Crystal; Space group; System; Method; Remark; Result
OH/H-terminated Si(100)-(2×1) (one of each per dimer, all OH on the same side of the dimer row); -; "surface Si atom (bonded to H and 2 Si, and to Mo of the adsorbate; 1.5 Å below the adsorbate-free surface's top heavy atom) beside reacted MoO2Cl2 (inserted into a surface Si-Si bond), coverage 0.85 per nm²"; r²SCAN on r²SCAN+rVV10 geometries; other products may be lower; "Bader charge on Si in the ground state 0.66 e; Bader charge on Si in the core-hole state, including the charge of the hole -0.51 e"
SiClI2⁺ + H + 2e⁻ channel in electron ionization of gaseous SiHClI2; -; -; ωB97M-V//ωB97X-D3(BJ); not checked against measurements; thermochemical threshold at 0 K 11.02 eV
initially unpassivated GaAs(110) with chlorine adsorbed to an areal density of 1.5 atoms/nm²; -; 1.35 nm² cell; r²SCAN+rVV10; -; "⟨q_Bader⟩, added Cl, CN_Ga = 1 -0.62 e; r(Cl-Ga), average bond length for added Cl atoms bonded to 1 Ga 2.178 Å"
face-centred cubic iridium with a clean, flat (511) surface; -; primitive surface cell; r²SCAN; -; relaxation of the surface layer spacing d12 (positive if it expands) -8.7 %
the gas-phase dissociation SnCl2Br → SnClBr + Cl; -; -; PBE0-D3(BJ)//ωB97X-D3(BJ); not checked against measurements; energy required to break the bond at T = 0 K 1.96 eV
clean W(110); -; "reaction MoF6 → MoF5* + F* at a full inhibitor layer of 3-hexyne (bound by hexyne → C6H9* + ½ H2; 3.4 per nm²), less one molecule per cell,, 1.48 nm² cell, gas at 10 Pa"; transition-state theory on rev-vdW-DF2//r²SCAN+rVV10; "not checked against measurements; an unconfirmed saddle; with estimated vibrations"; log10(k/s⁻¹) from the adsorbed state at 400 °C 11.8
hydroxylated α-Al2O3(0001) surface with 15.3 bridging OH groups per nm²; -; "O atom (in C2H6AlO; bonded to H and Al; accepting an H bond from O) of the adsorbed product of the step O-AlEt2* + H2O → O-AlEt(OH)* + C2H6 (earlier: AlEt3 monomer binds at O-H and loses Et as C2H6), coverage 0.73 per nm²"; HSE06 ΔSCF on r²SCAN+rVV10 geometries; "its lab check passed, but had no case like this; the product may have lower forms"; "EB(O 1s) (adsorbate-free surface E_vac = 0, calibrated to one experimental line) 535.81 eV; O 1s chemical shift referenced to the substrate's own O 1s line 1.65 eV"
amorphous In-Ga-Zn oxide (In:Ga:Zn = 5:1:6); -; O atom (bonded to 1 In, 1 Ga and 1 Zn at 1.91 to 2.08 Å), defect-free, quenched sample 2; r²SCAN with semicore states; "such values missed their lab check; a learned potential made the glass"; C_Q(¹⁷O) -3.39 MHz
reaction Mo((CH3)3CN)2(N(CH3)2)2(g) + 5 chd(g) → Mo(s) + 5 cyclo[CH2CH2CH2CH2CHCH](g) + 2 CH3C(CH2)CH3(g) + 4 HCN(g); -; chd: 1,3-cyclohexadiene; optB88-vdW//rev-vdW-DF2; this method missed its lab check, putting depositions too far uphill; "ΔE_elec of reaction 2.35 eV; Gibbs reaction energy at 200 °C, all gases at 1 bar each -1.49 eV; Gibbs reaction energy at 300 °C, all gases at 1 bar each -2.23 eV; Gibbs reaction energy at 400 °C, all gases at 1 bar each -2.95 eV"
SiCl3CH3* → CH3* + SiCl3* on Ni/Si-terminated NiSi(111); -; -; rev-vdW-DF2; not checked against measurements; reaction energy with each species adsorbed separately -1.17 eV
melt-quenched amorphous InGaZnO4 (quench rate 3 K/ps); -; "Zn atom (neighbours O at 1.89, 1.98, 2.05 and 2.13 Å; nearest metal In at 2.83 Å; 2.56 Å from the defect) at interstitial H (charge 0; as H on metal; nearest metals Zn at 1.8 Å, Ga at 2.2 Å, Zn at 2.4 Å, Zn at 2.6 Å and Ga at 2.7 Å)"; LAK on r²SCAN geometries; "a learned potential made the glass; the isotropic part lacks core polarization; this form is never the stable one in HSE06"; "A_iso(⁶⁷Zn) -13.0 MHz; smallest-magnitude principal component of the zinc-67 hyperfine interaction -12.5 MHz; principal ⁶⁷Zn hyperfine coupling constant of intermediate magnitude -13.0 MHz; ⁶⁷Zn hyperfine tensor eigenvalue of greatest magnitude -13.4 MHz"
amorphous HfO2 with 6.7 F per nm²; -; ligand transfer F* + Al(CH3)3 → CH3* + AlF(CH3)2, which hands CH3 to a top Hf atom (originally bonded to 5 F and 1 O), 1.19 nm² cell; r²SCAN+rVV10; "one patch of a glass that a learned potential made; the surface is metastable, as it has a lower form"; d(C–Hf) of the new bond in the product 2.19 Å
decomposition of SiH2F2* into SiHF2* and H* over Si/Ti-terminated TiSi2(131) in the C54 phase (lattice constants ordered a < b < c); -; -; harmonic transition-state theory on optB88-vdW//rev-vdW-DF2; the same calculation in rev-vdW-DF2 missed its lab check on barriers; "log10 k_fwd (s⁻¹) at 200 °C 13.0; log10 k_fwd (s⁻¹) at 300 °C 13.1; log10 k_fwd (s⁻¹) at 400 °C 13.1; log10(k_rev/s⁻¹) at 300 °C, per site at unit coverages 9.0; log10 of the fraction of gas-phase collisions with the surface that lead to reaction at 300 °C 0.0"
amorphous SiO2 with 4.1 OH per nm²; -; "reaction O-H* + Ru(dmpd)2 → O-Ru(dmpd)* + Hdmpd (Ru(dmpd)2 = bis(2,4-dimethylpentadienyl)ruthenium) at a full inhibitor layer of bis(dimethylamino)dimethylsilane (bound by SiMe2(NMe2)2 + H* → SiC4H12N* + C2H7N; 2.1 per nm²), 1.45 nm² cell"; optB88-vdW//r²SCAN+rVV10; "not checked against measurements; one patch of a glass that a learned potential made; the slab has a lower form"; ΔE_rxn (separated reactants → adsorbed products) 0.28 eV
Cu2O(100) with a bridging OH density of 5.6 nm⁻², as a model of the native oxide on Cu; -; "reaction Hf(NMe2)4 → Hf(NMe2)3* + NMe2* (Hf(NMe2)4 = tetrakis(dimethylamido)hafnium) at a full inhibitor layer of 3-hexyne (bound by hexyne + H* → C6H11*; 2.8 per nm²), less one molecule per cell,, 1.43 nm² cell"; r²SCAN+rVV10; an unconfirmed saddle; "reacting Hf-O distance at the transition state 2.09 Å; reacting N-Cu distance at the transition state 1.88 Å; reacting Hf-N distance at the transition state 3.13 Å"
gas-phase EI fragmentation pathway W(CO)5(NH3) + e⁻ → [W(CO)5]⁺ + NH3 + 2e⁻; -; -; r²SCAN-D4//ωB97X-D3(BJ); not checked against measurements; thermochemical threshold at 0 K 9.97 eV
m-ZrO2; -; Ru_Zr center, net spin 1 μB at charge -3 and 0 μB at charge -4, in a metastable form at charge -4; r²SCAN; "one charge is never the lowest (negative U); it has rearranged away from the named sites"; "configuration-coordinate difference ΔQ between the q = -3 and q = -4 equilibrium geometries 4.41 amu^½ Å; max. atomic displacement, -3/-4 0.44 Å"
cubic RhBe; Pm-3m, No. 221; r2SCAN structure; HSE06 + Boltzmann transport with a constant mean free path; not checked against measurements; "transverse ordinary magnetoresistance Δρ/ρ0 (three-axis mean, B × mean free path = 100 T·nm) 0.17 %; transverse ordinary magnetoresistance Δρ/ρ0 (three-axis mean, B × mean free path = 1000 T·nm) 8.0 %; longitudinal orbital magnetoresistance Δρ/ρ at Bℓ = 100 T nm, averaged over three axes 0.058 %; longitudinal orbital magnetoresistance Δρ/ρ at Bℓ = 1000 T nm, averaged over three axes 1.9 %"
orthorhombic PtSi; Pnma, No. 62; vacancies created by randomly removing Pt atoms, 12.0 per 100 lattice sites, or 24% of the Pt sites; r²SCAN on PBEsol geometries; "the perfect host distorts too; a cell changed shape, which a film might not allow"; g(EF), electronic density of states per atom at the Fermi level 0.24 states/(eV atom)
(10-10) surface of β-Si3N4 with NH2 and NH coverages of 4.5 and 4.5 nm⁻²; -; "surface N atom (bonded to 3 H and Si; donating an H bond to Cl, donating 2 H bonds to N; level with the adsorbate-free surface's top heavy atom) beside reacted HCl (split into Cl (with no bond to the surface) and H (on N)), coverage 0.76 per nm²"; r²SCAN ΔSCF on r²SCAN+rVV10 geometries; "its lab check passed, but had no case like this; other products may be lower"; "EB(N 1s) (adsorbate-free surface E_vac = 0, calibrated to one experimental line) 404.19 eV; N 1s chemical shift referenced to the substrate's own N 1s line 2.85 eV; N 1s CLS in the initial-state approximation, relative to the substrate peak 1.94 eV; screening component of the substrate-referenced nitrogen 1s binding-energy shift 0.91 eV"
isolated system of one neutral gallium atom and one neutral krypton atom; -; lowest electronic state found, relative to the separate atoms; scalar-relativistic LDA; not checked against measurements; "interatomic potential at 0.25 Å 11272.0 eV; interatomic potential at 0.3 Å 7309.9 eV; interatomic potential at 0.35 Å 4864.0 eV; interatomic potential at 0.4 Å 3396.1 eV; interatomic potential at 0.45 Å 2429.4 eV; interatomic potential at 0.5 Å 1769.8 eV"
gas-phase ion-pair formation e⁻ + TeH(NMe2) → TeH⁻ + NMe2⁺ + e⁻; -; -; r²SCAN-D4//ωB97X-D3(BJ); "not checked against measurements; a ground state's spin is unsure; the ion is taken intact, though it has a lower isomer"; thermochemical threshold at 0 K 8.06 eV
an isolated pair of neutral H and Os atoms; -; lowest electronic state found, positive if the Os end is positive; scalar-relativistic r²SCAN; -; "μ at 0.7 Å separation 0.61 D; μ at 0.8 Å separation 0.49 D; μ at 0.9 Å separation 0.69 D; μ at 1 Å separation 0.87 D; μ at 1.1 Å separation 1.02 D; μ at 1.2 Å separation 1.00 D"
aqueous cleavage of the As-O bond of As(OH)2-OAs(OH)2 (a cluster model of the native oxide of a III-V compound of As) by H2O2 (keeping its O-O bond); -; 3 further explicit waters, etchant at 1 mol/L, direct path with no adduct; r²SCAN-D4/SMD//B3LYP-D4; "this method missed its lab check; a lower path may exist"; "Gibbs free energy of activation ΔG‡ at 25 °C for the greatest climb from the reactants or any previously reached minimum 62.7 kJ mol⁻¹; log10 of the Eyring rate constant per bond (s⁻¹) at 25 °C and 1 M etchant 1.8"